Simulation summary

cubic RuSi (Pm3̄m), interstitial helium diffusion, helium pressure of 1 bar, dilute limit assumed, ignoring compound formation
functional: r2SCAN + harmonic transition-state theory
remark: not checked against measurements; the barrier differs much at the rougher settings that chose the path
log10 permeability in atoms/(m·s) at 100 °C: -74.7
log10 permeability in atoms/(m·s) at 400 °C: -34.0
log10 permeability in atoms/(m·s) at 800 °C: -15.1

tetragonal Ta (P4₂/mnm), interstitial helium diffusion, in the fastest direction, nearly isotropic, under 1 bar of He, as if the solution stayed dilute and no compound formed
functional: PBEsol + harmonic transition-state theory on rescaled r2SCAN geometries and vibrations
remark: not checked against measurements
log10 permeability in atoms/(m·s) at 100 °C: -31.8
log10 permeability in atoms/(m·s) at 400 °C: -10.5
log10 permeability in atoms/(m·s) at 800 °C: -0.6

Ta2N (P-31m), Br migration by the interstitial mechanism, in the fastest direction, within the (001) plane, under 1 bar of Br2, as if the solution stayed dilute and no compound formed
functional: r2SCAN + harmonic transition-state theory
remark: not checked against measurements; the lowest interstitial has a host atom off its site, which may take a high barrier to reach; in the undisturbed crystal it would dissolve less, bind to vacancies more strongly and perhaps move faster; the small cell strains the interstitial, raising its energy; the small cell strains the saddle, raising its energy; reaching this path from the most stable site may cost more
log10 permeability in atoms/(m·s) at 100 °C: -95.6
log10 permeability in atoms/(m·s) at 400 °C: -45.7
log10 permeability in atoms/(m·s) at 800 °C: -22.5

hexagonal NTa (P6̄m2), interstitial sulfur diffusion, S on the N site with that N atom displaced, fastest direction, in the (001) plane, 1 bar S₂, dilute limit, no compound formation
functional: r2SCAN + harmonic transition-state theory
remark: not checked against measurements; the small cell strains the interstitial, raising its energy; the small cell strains the saddle, raising its energy; a lower path may have been missed
log10 permeability in atoms/(m·s) at 100 °C: -133.1
log10 permeability in atoms/(m·s) at 400 °C: -66.1
log10 permeability in atoms/(m·s) at 800 °C: -35.1

orthorhombic Si₂Zr (Cmcm), interstitial argon diffusion, Ar_Si configuration at rest, fastest-diffusing direction [100], Ar pressure 1 bar, dilute-solution approximation, compound formation suppressed
functional: r2SCAN + harmonic transition-state theory
remark: not checked against measurements; the small cell strains the saddle, raising its energy; one saddle of the network is mostly a move of host atoms, with an assumed prefactor; reaching this path from the most stable site may cost more
log10 permeability in atoms/(m·s) at 100 °C: -106.4
log10 permeability in atoms/(m·s) at 400 °C: -52.3
log10 permeability in atoms/(m·s) at 800 °C: -27.2

Ni2Al3 (P-3m1), Br migration by the interstitial mechanism, at rest Br takes a site of Ni and pushes that atom out, in the fastest direction, within the (001) plane, under 1 bar each of HBr and H2, as if the solution stayed dilute and no compound formed
functional: PBEsol + harmonic transition-state theory on rescaled r2SCAN geometries and vibrations
remark: not checked against measurements; the lowest interstitial has a host atom off its site, which may take a high barrier to reach; one saddle of the network is mostly a move of host atoms, with an assumed prefactor; reaching this path from the most stable site may cost more
log10 permeability in atoms/(m·s) at 100 °C: -38.7
log10 permeability in atoms/(m·s) at 400 °C: -13.9
log10 permeability in atoms/(m·s) at 800 °C: -2.3

hexagonal NNb (P6̄m2), interstitial fluorine diffusion, parallel to [001] (fastest direction), F₂ pressure of 1 bar, dilute-solution approximation, ignoring compound precipitation
functional: r2SCAN + harmonic transition-state theory
remark: not checked against measurements
log10 permeability in atoms/(m·s) at 100 °C: -30.3
log10 permeability in atoms/(m·s) at 400 °C: -8.9
log10 permeability in atoms/(m·s) at 800 °C: 1.1

tetragonal MoSi₂ (I4/mmm), interstitial sulfur diffusion, fast-diffusion direction, which lies in the (001) plane, H₂S/H₂ atmosphere at 1 bar per gas, dilute-limit model excluding compound formation
functional: RPBE + harmonic transition-state theory on rescaled r2SCAN geometries and vibrations
remark: not checked against measurements
log10 permeability in atoms/(m·s) at 100 °C: -81.2
log10 permeability in atoms/(m·s) at 400 °C: -36.3
log10 permeability in atoms/(m·s) at 800 °C: -15.4

hexagonal Re (P6₃/mmc), interstitial carbon diffusion, fast-diffusion direction, which lies in the (001) plane, CH₄/H₂ atmosphere at 1 bar per gas, dilute-limit model excluding compound formation
functional: r2SCAN+rVV10 + harmonic transition-state theory on rescaled r2SCAN geometries and vibrations
remark: the same calculation in r2SCAN missed its lab check on diffusivities; beyond the dilute limit, so only a formal value
log10 permeability in atoms/(m·s) at 800 °C: 11.9

tetragonal AlTi (P4/mmm), interstitial chlorine diffusion, parallel to [001] (fastest direction), Cl₂ pressure of 1 bar, dilute-solution approximation, ignoring compound precipitation
functional: RPBE + harmonic transition-state theory on rescaled r2SCAN geometries and vibrations
remark: not checked against measurements; run without spin, though r2SCAN would give the crystal moments
log10 permeability in atoms/(m·s) at 100 °C: -34.4
log10 permeability in atoms/(m·s) at 400 °C: -11.0
log10 permeability in atoms/(m·s) at 800 °C: 0.0

Ta4N5 (I4/m), B migration by the interstitial mechanism, in the fastest direction, along [001], under 1 bar each of B2H6 and H2, as if the solution stayed dilute and no compound formed
functional: PBEsol + harmonic transition-state theory on rescaled r2SCAN geometries and vibrations
remark: not checked against measurements; one hop wasn't confirmed by a DFT saddle, so a barrier may be higher; a lower path may have been missed
log10 permeability in atoms/(m·s) at 100 °C: -47.3
log10 permeability in atoms/(m·s) at 400 °C: -13.8
log10 permeability in atoms/(m·s) at 800 °C: 1.8

tetragonal NTi₂ (P4₂/mnm), interstitial sulfur diffusion, parallel to [001], the direction of highest diffusivity, in 1 bar H₂S + 1 bar H₂, treated as a dilute solid solution with no compound phases, at equilibrium S replaces one N and pushes it off its site
functional: PBEsol + harmonic transition-state theory on rescaled r2SCAN geometries and vibrations
remark: not checked against measurements; the lowest interstitial has a host atom off its site, which may take a high barrier to reach; in the undisturbed crystal it would dissolve less, bind to vacancies more strongly and perhaps move faster; one saddle of the network is mostly a move of host atoms, with an assumed prefactor; reaching this path from the most stable site may cost more
log10 permeability in atoms/(m·s) at 400 °C: 15.0
log10 permeability in atoms/(m·s) at 800 °C: 16.7

cubic Pd (Fm3̄m), interstitial phosphorus diffusion, P2 pressure of 1 bar, dilute limit assumed, compound phases excluded
functional: r2SCAN + harmonic transition-state theory
remark: not checked against measurements; run without spin, though r2SCAN would give the crystal moments; beyond the dilute limit, so only a formal value
log10 permeability in atoms/(m·s) at 100 °C: 29.3
log10 permeability in atoms/(m·s) at 400 °C: 24.3
log10 permeability in atoms/(m·s) at 800 °C: 22.1

cubic W (Pm3̄n), interstitial sulfur diffusion, S₂ pressure of 1 bar, dilute limit assumed, compound phases excluded
functional: r2SCAN+rVV10 + harmonic transition-state theory on rescaled r2SCAN geometries and vibrations
remark: not checked against measurements
log10 permeability in atoms/(m·s) at 100 °C: -38.9
log10 permeability in atoms/(m·s) at 400 °C: -13.8
log10 permeability in atoms/(m·s) at 800 °C: -2.2

tetragonal O₂Ru (P4₂/mnm), interstitial nitrogen diffusion, ground state N on an O site with the O atom pushed out, 1 bar each of NH₃ and H₂, dilute limit, no compound formation
functional: r2SCAN+rVV10 + harmonic transition-state theory on rescaled r2SCAN geometries and vibrations
remark: not checked against measurements; run without spin, though r2SCAN would give the crystal moments
log10 permeability in atoms/(m·s) at 100 °C: -54.6
log10 permeability in atoms/(m·s) at 400 °C: -19.5
log10 permeability in atoms/(m·s) at 800 °C: -3.0

cubic RuTi (Pm3̄m), interstitial nitrogen diffusion, NH₃/H₂ atmosphere at 1 bar per gas, treated as a dilute solid solution with no compound precipitation
functional: r2SCAN+rVV10 + harmonic transition-state theory on rescaled r2SCAN geometries and vibrations
remark: not checked against measurements
log10 permeability in atoms/(m·s) at 100 °C: -8.7

cubic NTi (Fm3̄m), interstitial carbon diffusion, ground state C on a N site with the N atom pushed out, 1 bar each of CH₄ and H₂, dilute limit, no compound formation
functional: r2SCAN+rVV10 + harmonic transition-state theory on rescaled r2SCAN geometries and vibrations
remark: not checked against measurements; a lower path may have been missed
log10 permeability in atoms/(m·s) at 100 °C: -86.5
log10 permeability in atoms/(m·s) at 400 °C: -35.5
log10 permeability in atoms/(m·s) at 800 °C: -11.6

Ta4N3 (I4/mmm), H migration by the interstitial mechanism, no tunneling, in the fastest direction, within the (001) plane, under 1 bar of H2, as if the solution stayed dilute and no compound formed
functional: r2SCAN + harmonic transition-state theory
remark: not checked against measurements
log10 permeability in atoms/(m·s) at 100 °C: -20.2
log10 permeability in atoms/(m·s) at 400 °C: -2.4
log10 permeability in atoms/(m·s) at 800 °C: 5.8

hexagonal CW (P6̄m2), interstitial bromine diffusion, Br on the C site with that C atom displaced, fastest direction, in the (001) plane, 1 bar Br₂, dilute limit, no compound formation
functional: PBEsol + harmonic transition-state theory on rescaled r2SCAN geometries and vibrations
remark: not checked against measurements; the small cell strains the interstitial, raising its energy; the small cell strains the saddle, raising its energy; one saddle of the network is mostly a move of host atoms, with an assumed prefactor; a lower path may have been missed
log10 permeability in atoms/(m·s) at 100 °C: -203.1
log10 permeability in atoms/(m·s) at 400 °C: -105.0
log10 permeability in atoms/(m·s) at 800 °C: -59.4

orthorhombic SiTi (Pnma), interstitial sulfur diffusion, fastest direction: [010], at 1 bar H₂S and 1 bar H₂, dilute limit, compound formation neglected
functional: PBEsol + harmonic transition-state theory on rescaled r2SCAN geometries and vibrations
remark: not checked against measurements
log10 permeability in atoms/(m·s) at 100 °C: -38.5
log10 permeability in atoms/(m·s) at 400 °C: -12.7
log10 permeability in atoms/(m·s) at 800 °C: -0.6

cubic Al₃Sc (Pm3̄m), interstitial bromine diffusion, ground state Br on an Al site with the Al atom pushed out, 1 bar Br₂, dilute limit, no compound formation
functional: RPBE + harmonic transition-state theory on rescaled r2SCAN geometries and vibrations
remark: not checked against measurements; the small cell strains the saddle, raising its energy
log10 permeability in atoms/(m·s) at 100 °C: -58.2
log10 permeability in atoms/(m·s) at 400 °C: -24.5
log10 permeability in atoms/(m·s) at 800 °C: -8.8

tetragonal Al₃Ti (I4/mmm), interstitial iodine diffusion, I on the Al site with that Al atom displaced, fastest direction (nearly isotropic), 1 bar I2, dilute limit, no compound formation
functional: r2SCAN+rVV10 + harmonic transition-state theory on rescaled r2SCAN geometries and vibrations
remark: not checked against measurements; the lowest interstitial has a host atom off its site, which may take a high barrier to reach; a lower, broken-up form of the interstitial isn't counted; the small cell strains the saddle, raising its energy; one saddle of the network is mostly a move of host atoms, with an assumed prefactor; a lower path may have been missed; reaching this path from the most stable site may cost more
log10 permeability in atoms/(m·s) at 100 °C: -81.5
log10 permeability in atoms/(m·s) at 400 °C: -37.6
log10 permeability in atoms/(m·s) at 800 °C: -17.1

tetragonal Al₃Ru₂ (I4/mmm), interstitial phosphorus diffusion, fast-diffusion direction, which lies in the (001) plane, PH₃/H₂ atmosphere at 1 bar per gas, dilute-limit model excluding compound formation
functional: RPBE + harmonic transition-state theory on rescaled r2SCAN geometries and vibrations
remark: not checked against measurements
log10 permeability in atoms/(m·s) at 100 °C: -26.4
log10 permeability in atoms/(m·s) at 400 °C: -4.6
log10 permeability in atoms/(m·s) at 800 °C: 5.6

CoSi (P213), P migration by the interstitial mechanism, at rest P takes a site of Si and pushes that atom out, under 1 bar each of PH3 and H2, as if the solution stayed dilute and no compound formed
functional: RPBE + harmonic transition-state theory on rescaled r2SCAN geometries and vibrations
remark: not checked against measurements; one hop wasn't confirmed by a DFT saddle, so a barrier may be higher; reaching this path from the most stable site may cost more
log10 permeability in atoms/(m·s) at 100 °C: -58.9
log10 permeability in atoms/(m·s) at 400 °C: -22.6
log10 permeability in atoms/(m·s) at 800 °C: -5.6

VC (Fm-3m), F migration by the interstitial mechanism, at rest F takes a site of C and pushes that atom out, under 1 bar each of HF and H2, as if the solution stayed dilute and no compound formed
functional: r2SCAN+rVV10 + harmonic transition-state theory on rescaled r2SCAN geometries and vibrations
remark: not checked against measurements; run without spin, though r2SCAN would give the crystal moments; the small cell strains the saddle, raising its energy; a lower path may have been missed
log10 permeability in atoms/(m·s) at 100 °C: -73.7
log10 permeability in atoms/(m·s) at 400 °C: -32.4
log10 permeability in atoms/(m·s) at 800 °C: -13.2

hexagonal AlCV₂ (P6₃/mmc), interstitial oxygen diffusion, fast-diffusion direction, which lies in the (001) plane, H₂O/H₂ atmosphere at 1 bar per gas, dilute-limit model excluding compound formation
functional: r2SCAN + harmonic transition-state theory
remark: not checked against measurements; one saddle of the network is mostly a move of host atoms, with an assumed prefactor; beyond the dilute limit, so only a formal value
log10 permeability in atoms/(m·s) at 100 °C: 5.1
log10 permeability in atoms/(m·s) at 400 °C: 11.8
log10 permeability in atoms/(m·s) at 800 °C: 15.1

orthorhombic RhSi (Pnma), interstitial iodine diffusion, parallel to [010], the direction of highest diffusivity, in 1 bar HI + 1 bar H₂, treated as a dilute solid solution with no compound phases, at equilibrium I replaces one Si and pushes it off its site
functional: r2SCAN+rVV10 + harmonic transition-state theory on rescaled r2SCAN geometries and vibrations
remark: not checked against measurements; the lowest interstitial has a host atom off its site, which may take a high barrier to reach; the small cell strains the interstitial, raising its energy; the small cell strains the saddle, raising its energy; one saddle of the network is mostly a move of host atoms, with an assumed prefactor; a lower path may have been missed
log10 permeability in atoms/(m·s) at 100 °C: -103.4
log10 permeability in atoms/(m·s) at 400 °C: -50.0
log10 permeability in atoms/(m·s) at 800 °C: -25.2

Ti5Si3 (P63/mcm), H migration by the interstitial mechanism, no tunneling, in the fastest direction, along [001], under 1 bar of H2, as if the solution stayed dilute and no compound formed
functional: r2SCAN + harmonic transition-state theory
remark: not checked against measurements; beyond the dilute limit, so only a formal value
log10 permeability in atoms/(m·s) at 100 °C: 21.2
log10 permeability in atoms/(m·s) at 400 °C: 20.0
log10 permeability in atoms/(m·s) at 800 °C: 19.4

cubic NW (Pm3̄m), interstitial bromine diffusion, ground state Br on a N site with the N atom pushed out, 1 bar Br₂, dilute limit, no compound formation
functional: r2SCAN + harmonic transition-state theory
remark: not checked against measurements; the lowest interstitial has a host atom off its site, which may take a high barrier to reach; in the undisturbed crystal it would dissolve less, bind to vacancies much more strongly and perhaps move faster; the small cell strains the interstitial, raising its energy; one saddle of the network is mostly a move of host atoms, with an assumed prefactor; a lower path may have been missed
log10 permeability in atoms/(m·s) at 100 °C: -125.0
log10 permeability in atoms/(m·s) at 400 °C: -61.9
log10 permeability in atoms/(m·s) at 800 °C: -32.6